According to r2SCAN, Y₃FeIn₃Ge₂ (#189) has an atomic volume of 21.9 Å3/atom.
According to r2SCAN+rVV10, Cs8Sb2Te (Immm) has an atomic volume of 49.7 Å3/atom.
At the r2SCAN+rVV10 level, C₂₂H₄₀N₆NiO₂ (#2) shows an atomic volume of 7.7 Å3/atom.
At the r2SCAN level, Sc4RhZn3 (P4/mmm) shows an atomic volume of 18.0 Å3/atom.
According to r2SCAN, LuPt₂B (#180) has an atomic volume of 15.8 Å3/atom.
According to r2SCAN, Sc₂OsGa (#123) has an atomic volume of 17.6 Å3/atom.
At the r2SCAN level, Rb₄BeO₃ (#2) shows an atomic volume of 20.3 Å3/atom.
According to r2SCAN, La12Ir6In (Im-3) has an atomic volume of 30.0 Å3/atom.
At the r2SCAN+rVV10 level, Be(NH3)4Cl2 (Pna21) shows an atomic volume of 9.5 Å3/atom.
According to r2SCAN, Mn₂FeGa (#225) has an atomic volume of 13.2 Å3/atom.
At the r2SCAN level, Mg11Cu4Zn9 (Cmmm) shows an atomic volume of 16.6 Å3/atom.
At the r2SCAN+rVV10 level, ZnInGaBr₄ (#11) shows an atomic volume of 30.5 Å3/atom.
At the r2SCAN level, Ni₂CuB (#12) shows an atomic volume of 9.5 Å3/atom.
At the r2SCAN+rVV10 level, BaIn₂Te₄ (#125) shows an atomic volume of 37.5 Å3/atom.
At the r2SCAN+rVV10 level, CsSnSb (#186) shows an atomic volume of 40.7 Å3/atom.
According to r2SCAN, RaPbF₆ (#148) has an atomic volume of 15.9 Å3/atom.